Simulation summary

CaPd2In7 (I4/mmm), neutral Pd vacancy, 30-atom cell; DFT-PBEsol; electronic density of states near the Fermi level (within about 0.4 eV) 0.397 states/eV per atom
Mo3Co3Al2 (R32), Pb substituting for Al, 1 in 8; r²SCAN+rVV10; electronic density of states near the Fermi level (within about 0.4 eV) 0.870 states/eV per atom
Ba2Pt6GaAs (R-3m); MS1; electronic density of states near the Fermi level (within about 0.4 eV) 0.403 states/eV per atom
Ca8BiSb5 (I-4), neutral Bi antisite on the Ca site (site 2 of 2), periodic cell with 28 atoms; DFT-HSE06; electronic density of states near the Fermi level (within about 0.4 eV) 0.475 states/eV per atom
ordered TiTa0.5Nb0.5N2 (I4/mmm), S on the N site (next to 1 Nb, 1 Ta and 4 Ti), 1 out of 20; r²SCAN+SOC; electronic density of states near the Fermi level (within about 0.4 eV) 0.416 states/eV per atom
CaRh2GeP (I4mm), neutral Ca vacancy, periodic cell with 25 atoms; DFT-r2SCAN; electronic density of states near the Fermi level (within about 0.4 eV) 0.424 states/eV per atom
Ga4NP2Sb (P3m1), neutral Sb-on-N antisite, 32-atom cell; DFT-HSE06; electronic density of states near the Fermi level (within about 0.4 eV) 0.110 states/eV per atom
PdNb2S2Se4 (C2/m), neutral O interstitial, 27-atom cell; r²SCAN+rVV10; electronic density of states near the Fermi level (within about 0.4 eV) 0.173 states/eV per atom
Ca2IrRh3 (R-3m); DFT-r2SCAN; electronic density of states near the Fermi level (within about 0.4 eV) 0.952 states/eV per atom
BaYCu2Ge2 (P-3m1), neutral Ba antisite on the Y site, periodic cell with 24 atoms; mBEEF; electronic density of states near the Fermi level (within about 0.4 eV) 0.559 states/eV per atom
ZrPt5As (P4/mmm), neutral Zr vacancy, periodic cell with 28 atoms; DFT-PBEsol; electronic density of states near the Fermi level (within about 0.4 eV) 0.278 states/eV per atom
Y2BiTe (R-3m), Se on the Te site, 1 out of 7; DFT (LDA); electronic density of states near the Fermi level (within about 0.4 eV) 0.431 states/eV per atom
Sc2Pd2Ga (Immm), neutral Pd vacancy, periodic cell with 30 atoms; DFT-HSE06; electronic density of states near the Fermi level (within about 0.4 eV) 0.507 states/eV per atom
Zr2PdAu (P4/mmm), Hg on the Au site, 1 out of 8; DFT (LDA); electronic density of states near the Fermi level (within about 0.4 eV) 1.010 states/eV per atom
Mg14InBi (P-6m2), Ag on the Mg site (next to 1 Bi, 1 In and 10 Mg), 1 out of 42; AM05 (remark: doubtful); electronic density of states near the Fermi level (within about 0.4 eV) 0.419 states/eV per atom
Nb5PdSe8 (P1), close pair; GFN1-xTB (tight binding); electronic density of states near the Fermi level (within about 0.4 eV) 1.133 states/eV per atom